First-principles data

At the r²SCAN+rVV10 level, the etch step (*Ge)3GeCl + H2O(g) + H2O(g) → (*Ge)3Ge(OH) + HCl(g) + H2O(g) (H2O replacing Cl, with a second H2O as the proton's relay) on Cl-terminated Ge(111) (one Cl per surface Ge atom) (1.25 nm² cell) shows a final-state length of the newly formed Ge–O bond of 1.78 Å.
According to r²SCAN+rVV10, the etch step (*Ge)2(*SiH)Ge(OH) + H2O(g) + H2O(g) → (*Ge)2Ge(OH)2 + *SiH2 + H2O(g) (H2O breaking the Ge-Si dimer bond, with a second H2O as the proton's relay) on Si0.5Ge0.5(100)(2×1) with one H per dimer atom (1.22 nm² cell) (remark: one random arrangement of the alloy) has a product-state length of the new Ge-O bond of 1.79 Å and a product-state length of the new Si-H bond of 1.48 Å.